DFT (LDA) gives substitutional B on the N site (B_N) (next to 1 Mo and 5 Sc) in Sc3MoN4 (P2/c) (site fraction 1/16) a density of states within about 0.4 eV of the Fermi level of 0.223 states/eV per atom.
DFT-PBEsol predicts that substitutional Zn on the Si site (Zn_Si) in Rh5Ge2Si (Pbam) (site fraction 1/4) has a density of states within about 0.4 eV of the Fermi level of 0.549 states/eV per atom.
DFT (r2SCAN) predicts that V substituting for Ti (site 1 of 3) in ZrTi3Pt4Si4 (Pm) (1 in 6) has a density of states within about 0.4 eV of the Fermi level of 0.389 states/eV per atom, a spin polarisation near the Fermi level of 8.28 %, a net spin moment of the cell of 0.917 μB and a largest spin moment on one atom of 1.711 μB.
hybrid DFT (HSE06) predicts that substitutional Ag on the In site (Ag_In) (site 1 of 3) in Y2PdIn8 (P4/mmm) (site fraction 1/24) has a density of states within about 0.4 eV of the Fermi level of 0.310 states/eV per atom.
SOGGA gives a neutral Ba vacancy (V_Ba) in Ba2ZnGa4Ge3 (P-4m2) (30-atom supercell) a density of states within about 0.4 eV of the Fermi level of 0.338 states/eV per atom.
DFT-PBEsol gives substitutional W on the Hf site (W_Hf) in Al4Hf2NbC6 (R-3m) (site fraction 1/8) a density of states within about 0.4 eV of the Fermi level of 0.184 states/eV per atom.
HISS gives MgHf4InC2 (P-6m2) a density of states within about 0.4 eV of the Fermi level of 0.315 states/eV per atom.
r2SCAN+D3(BJ)-ATM gives MAX-phase Ti2GaC a density of states within about 0.4 eV of the Fermi level of 0.354 states/eV per atom.
MS1 gives Zr2TiNb3N6 (P3m1) a density of states within about 0.4 eV of the Fermi level of 0.341 states/eV per atom.
DFT (r2SCAN) predicts that a neutral Al vacancy (V_Al) (next to 9 Al and 3 W) in WAl5 (P-1) (36-atom supercell) has a density of states within about 0.4 eV of the Fermi level of 0.187 states/eV per atom.
DFT (r2SCAN) predicts that HfRu3C (R-3m) has a density of states within about 0.4 eV of the Fermi level of 0.297 states/eV per atom.
DFT (r2SCAN) gives TiNbTa4Ni2Al16 (Fmm2) a density of states within about 0.4 eV of the Fermi level of 0.445 states/eV per atom and an energy of mixing from TiTa2NiAl8 and NbTa2NiAl8 in the Fmmm structure of 0.880 meV/atom.
hybrid DFT (HSE06) predicts that Ta5Ni8 (R-3m) has a density of states within about 0.4 eV of the Fermi level of 0.581 states/eV per atom.
hybrid DFT (HSE06) predicts that a neutral Pd self-interstitial (Pd_i) in PdNb2S6 (C2/m) (27-atom supercell) has a density of states within about 0.4 eV of the Fermi level of 0.186 states/eV per atom.
DFT-PBEsol predicts that Mg3Cu8In (Cm) has a density of states within about 0.4 eV of the Fermi level of 0.393 states/eV per atom.
DFT-PBEsol predicts that a neutral In vacancy (V_In) in Ti6InBi (Pm-3) (32-atom supercell) has a density of states within about 0.4 eV of the Fermi level of 1.552 states/eV per atom.
hybrid DFT (HSE06) predicts that a neutral Ir vacancy (V_Ir) in IrNi3Si4 (R3) (32-atom supercell) has a density of states within about 0.4 eV of the Fermi level of 0.242 states/eV per atom.
optB86b-vdW predicts that Pb substituting for Ga (site 1 of 3) in La2Pt3InGa4 (C222) (1 in 12) has a density of states within about 0.4 eV of the Fermi level of 0.539 states/eV per atom.
rSCAN predicts that substitutional Sn on the Al site (Sn_Al) in 211 MAX phase Nb2AlC (25% Sn-doped) has a density of states within about 0.4 eV of the Fermi level of 0.402 states/eV per atom.
DFT (r2SCAN) gives substitutional P on the N site (P_N) (site 4 of 5) in Nb4V2CN5 (P3m1) (site fraction 1/20) a density of states within about 0.4 eV of the Fermi level of 0.359 states/eV per atom.
AM05 predicts that V2Te3 (R-3) (remark: not the ground state) has a density of states within about 0.4 eV of the Fermi level of 0.989 states/eV per atom, a spin polarisation near the Fermi level of 56.89 % and a largest spin moment on one atom of 1.868 μB.
DFT (r2SCAN) gives a neutral Ni vacancy (V_Ni) (next to 4 Co, 4 Fe and 4 Ni) in FeCo2PtNi4 (Pmmm) (32-atom supercell) a density of states within about 0.4 eV of the Fermi level of 0.762 states/eV per atom, a spin polarisation near the Fermi level of -64.38 %, a net spin moment of the cell of 40.34 μB and a largest spin moment on one atom of 3.074 μB.
OFR2 predicts that substitutional Au on the Ir site (Au_Ir) (next to 12 Ir) in CrIr7 (Fm-3m) (site fraction 1/28) has a density of states within about 0.4 eV of the Fermi level of 0.821 states/eV per atom, a spin polarisation near the Fermi level of 15.48 % and a largest spin moment on one atom of 2.336 μB.
BEEF-vdW predicts that a neutral Ti vacancy (V_Ti) (site 1 of 3) in Ti5Ga2Sn (Fmmm) (32-atom supercell) has a density of states within about 0.4 eV of the Fermi level of 1.197 states/eV per atom.